{"compound": "MgY5Sc4", "space_group": "P4/mmm", "method": "MACE-MPA-0 (machine-learned potential)", "heat of formation [eV per atom]": 0.03}
{"compound": "In3PSb2", "space_group": "Cm", "method": "optPBE-vdW", "remark": "doubtful: it includes the strain energy of another functional's geometry", "heat of formation [eV per atom]": -0.10}
{"compound": "GaAlS2Se", "space_group": "Cm", "method": "DFT (PBEsol)", "heat of formation [eV per atom]": -0.81}
{"compound": "Ti2Ag5", "space_group": "I4/mmm", "method": "DFT (PBEsol)", "heat of formation [eV per atom]": -0.05}
{"compound": "MgZn4O5", "space_group": "R3m", "method": "DFT-LDA", "heat of formation [eV per atom]": -2.01}
{"compound": "WMoGe2Si2", "space_group": "Amm2", "method": "r2SCAN meta-GGA", "heat of formation [eV per atom]": -0.16}
{"compound": "Ga2AlP2Sb", "space_group": "Cm", "method": "r2SCAN meta-GGA", "heat of formation [eV per atom]": -0.43}
{"compound": "Zr2AlSi2", "space_group": "C2/c", "method": "HSE06 hybrid DFT", "remark": "doubtful: it includes the strain energy of another functional's geometry", "heat of formation [eV per atom]": -0.81}
{"compound": "Pt5S4Se6", "space_group": "P3m1", "method": "HSE06+D3(BJ)", "remark": "doubtful: it relaxed to a cell whose proportions differ from the given one's by over 8%", "heat of formation [eV per atom]": -0.49}
{"compound": "CdHgZn2Te4", "space_group": "Cm", "method": "r²SCAN+D3(BJ)-ATM", "heat of formation [eV per atom]": -0.43}
{"compound": "Ti2Ir", "space_group": "I4/mmm", "method": "r2SCAN meta-GGA", "heat of formation [eV per atom]": -0.80}
{"compound": "AgInSe2 (silver indium diselenide)", "space_group": "R-3m", "method": "PET-OMat-S (machine-learned potential)", "heat of formation [eV per atom]": -0.34, "observed": "AgInSe2 (I-42d): formation enthalpy -241.8 kJ/mol, or -0.6265 eV/atom"}
{"compound": "Hf5ZrS3", "space_group": "R3", "method": "HSE06 hybrid DFT", "heat of formation [eV per atom]": -1.15}
{"compound": "SrAlInGe2O8", "space_group": "P3", "method": "r2SCAN meta-GGA", "heat of formation [eV per atom]": -2.34}
{"compound": "LaIr2GeP", "space_group": "P4/nmm", "method": "r2SCAN meta-GGA", "heat of formation [eV per atom]": -0.98}
{"compound": "Ti3Ga", "space_group": "Pm-3m", "method": "SG4", "heat of formation [eV per atom]": -0.36}
{"compound": "NiPtTe10", "space_group": "C2/m", "method": "r²SCAN+rVV10", "remark": "doubtful: it includes the strain energy of another functional's geometry", "heat of formation [eV per atom]": -0.11}
{"compound": "PbCd4Te5", "space_group": "I4/m", "method": "PET-OMat-S (machine-learned potential)", "heat of formation [eV per atom]": -0.30}
{"compound": "SrAgTaS4", "space_group": "P21/m", "method": "r²SCAN+D3(BJ)-ATM+SOC", "heat of formation [eV per atom]": -1.30}
{"compound": "MoTaNbAlC3", "space_group": "Pm", "method": "DFT (PBEsol)", "heat of formation [eV per atom]": -0.24}
{"compound": "Ni5AsTe2", "space_group": "I4/mmm", "method": "r²SCAN+rVV10", "heat of formation [eV per atom]": -0.19}
{"compound": "Cd4MgZn3O8", "space_group": "P1", "method": "r2SCAN meta-GGA", "heat of formation [eV per atom]": -1.56}
{"compound": "Sc3RhGaAl2Ge2", "space_group": "Amm2", "method": "r2SCAN meta-GGA", "heat of formation [eV per atom]": -0.92}
{"compound": "ScBiO4", "space_group": "P2/c", "method": "HSE06 hybrid DFT", "heat of formation [eV per atom]": -1.98}